DFT results

crystal & symmetry & functional & cell volume per atom [A^3/atom] \\
\hline
Al$_{4}$PN$_{2}$Sb & Pm & vdW-DF3-opt1 & 16 \\
Sc4CS3 & Cmmm & PET-MAD-S 1.6 (machine-learned potential) & 17 \\